Simulation summary

Q: What does DFT-r2SCAN give for a (112)-oriented surface of Cu2Ge2Th (#139)?
A: The vacuum work function is 4.3 eV.

Q: What does DFT-r2SCAN give for a (001)-oriented surface of Ag3NaSr2Te9Y3 (#62)?
A: The vacuum work function is 3.9 eV.